We ran MACE-MPA-0 (machine-learned potential) on a (101) slab of SrFe2P2 [I4/mmm] (10.7 Å thin film) and found that its surface formation energy is 1.46 J m-2. We ran r2SCAN meta-GGA on HfZrTiPd2Ni2As4 [Pm] and found that its mixing enthalpy with respect to Pm Zr2TiPd2Ni2As4 and Pm Hf2TiPd2Ni2As4 is 0.628 meV/atom. When Ta_Nb in Ba3Nb2O7 [I4/mmm] (sublattice concentration 1/4) is calculated with r2SCAN meta-GGA, the density of states within about 0.4 eV of the Fermi energy is 0.253 states/eV per atom. When a (010) slab of TiNi2CuAl2 [Amm2] (4.2 Å thin film) is calculated with DFT (PBEsol), the E_vac − EF is 4.66 eV. We ran DFT (PBEsol) on Rb4SeTe [R-3m] and found that its calculated max. energy gap near EF is 1.791 eV and its calculated energy separation between the highest filled and lowest empty states is 1.791 eV. When a (110) slab of MnPt4Ni5 [P4/m] (8.4 Å thin film) is calculated with vdW-DF-cx, the density of states within about 0.2 eV of the Fermi energy is 1.671 states/eV per atom and the highest spin magnetic moment among all atomic sites is 3.447 μB. When vanadium at the molybdenum position (site 2 of 2) in NaMoO2 [P-1] (sublattice concentration 1/8) is calculated with DFT (PBEsol), the substitution energy is -0.87 eV. When Te_P in tantalum monophosphide (TaP) [I41md] (sublattice concentration 1/18) is calculated with DFT-LDA, the calculated energy separation between the highest filled and lowest empty states is 0.000 eV. When Cd_Ta (site 2 of 2) in 6R-tantalum(IV) sulfide [R3m] (sublattice concentration 1/8) is calculated with optB88-vdW, the substitution energy is 4.27 eV. When N_i^{×} in Ti3InN [Cmmm] (30-atom cell, chemical potentials of the pure elements) is calculated with r2SCAN meta-GGA, the E_form is -1.42 eV. We ran r2SCAN meta-GGA on a (11-20) slab of RaCd2P2 [P-3m1] (6.6 Å thin film) and found that its surface formation energy is 0.63 J m-2. We ran DFT-LDA on a (110) slab of Li2BrI [I-42d] (6.4 Å thin film) and found that its ionisation energy is 6.73 eV. When a (001) slab of BiF2Cl [Cmcm] (3.6 Å thin film) is calculated with DFT (PBEsol), the ionisation energy is 7.96 eV. We ran r2SCAN+rVV10 on a 2D form of WSnS4 [Pmmn] (3 layers thick) and found that its density of states within about 0.2 eV of the Fermi energy is 0.251 states/eV per atom. We ran r2SCAN+rVV10 on Va_La^{×} in La2ScFeO6 [P-1] (30-atom cell, chemical potentials of the pure elements) (remark: not the ground state; doubtful: it includes the strain energy of another functional's geometry) and found that its E_form is 10.25 eV. When a neutral Ba vacancy in Ba2PI [R-3m] (28-atom cell) is calculated with r2SCAN+D4, the total spin moment ms of the cell is 2 μB and the highest spin magnetic moment among all atomic sites is 0.474 μB.